r2SCAN+rVV10 gives TiSn₂S₄Se₂ in #12 (remark: doubtful: the gap is so narrow that the bands may be inverted) an effective mass of electrons of 0.71 m_e. DFT-r2SCAN predicts that Co3NiGa2 in P-3m1 (on the lattice of Rh3NiGa2) has a DOS near EF (about ±0.2 eV) of 1.066 states/eV per atom, a spin polarisation in the vicinity of the Fermi level of -63.20 % and a maximum site-projected spin moment of 1.479 μ_B. N12 predicts that Lu₃CuSiSe₇ in #173 has a computed band-gap energy of 1.6 eV. TPSS gives RuB in P-6m2 a computed band-gap energy of 0.0 eV. DFT-PBEsol predicts that Ti2Co3Ag2 in R3m has a ΔHf of 0.2 eV atom⁻¹. GW (G₀W₀@r2SCAN) predicts that SnClI₃ in #186 has a computed band-gap energy of 4.1 eV. AM05 predicts that Zr2SnSiO8 in Imm2 (on the lattice of Ge2SnSiO8) has a computed band-gap energy of 3.2 eV. DFT-r2SCAN gives TaMn₂AlB₄ in #47 a DOS near EF (about ±0.2 eV) of 0.442 states/eV per atom, a spin polarisation in the vicinity of the Fermi level of -61.13 %, a G_VRH of 140.4 GPa, an E_Hill of 343.4 GPa, a maximum site-projected spin moment of 2.451 μ_B and a Hill-averaged Poisson ratio of 0.223. DFT-r2SCAN gives Co₂PdSi₂ in #156 a computed band-gap energy of 0.0 eV. MACE-MPA-0 (machine-learned potential) gives TiPtRu₂Si₄ in #6 a ΔHf of -0.6 eV atom⁻¹. rVV10 predicts that C6Al2Cl10N2Se4 in P-1 has a G_VRH of 4.20 GPa, an E_Hill of 11.48 GPa and a Hill-averaged Poisson ratio of 0.367. r2SCAN+rVV10 predicts that TiVSnS6 in R3 has a DOS near EF (about ±0.2 eV) of 0.309 states/eV per atom.